Formula & Symmetry & System & Method & Remark & Calculated bandgap [eV] & observed \\
\hline
GeO$_{2}$ & Ibam, #72 & - & vdW-DF-cx & - & 2.70 & GeO2 (rutile, P42/mnm): band gap = 4.68 eV \\
LaIr$_{2}$In$_{2}$ & I4/mmm, #139 & - & r²SCAN+SOC & - & 0.00 & - \\
NbMo & Cmmm, #65 & - & r²SCAN & - & 0.00 & - \\
Sn5GeSi3C & Cm & -4.5% biaxial strain in the (001) plane & LDA & - & 0.00 & - \\
AuF2 & Cmce & +2% uniaxial strain along [001] & HSE06+D3(BJ) & - & 0.00 & - \\
Mg$_{4}$BiAsN$_{6}$ & Cm, #8 & on the lattice of Mg4BiSbN6 & B3LYP & - & 2.60 & - \\
Cs$_{2}$LiScCl$_{6}$ & Fm$\bar{3}$m, #225 & at 1 GPa & AM05 & - & 3.78 & - \\
CaTlO$_{6}$Br & P312, #149 & - & PBEsol & doubtful: two programs disagree under PBEsol & 0.79 & - \\
La2Rh & Fm-3m & - & PBEsol & - & 0.00 & - \\
Ba2GeO4 & I4/mmm & - & evGW0@r²SCAN & - & 4.71 & - \\
Ga$_{3}$AsSb$_{2}$ & P$\bar{3}$m1, #164 & on the lattice of In3AsSb2 & HSE06 & - & 0.00 & - \\
CH$_{4}$ & I$\bar{4}$3m, #217 & at 2 GPa & HSE06+D3 & - & 9.88 & - \\
Al$_{4}$GaP$_{4}$As & Imm2, #44 & - & GW (G0W0@r²SCAN) & - & 2.37 & - \\
TiP$_{2}$O$_{6}$F$_{2}$ & P$\bar{3}$m1, #164 & +0.75% biaxial strain in the (0001) plane & HSE06+D3 & - & 4.06 & - \\
Cd$_{6}$S$_{4}$SeTe & P3m1, #156 & - & MS-PBEl & - & 0.18 & - \\
MoWO6 & P4/n & - & HSE06 & - & 1.67 & - \\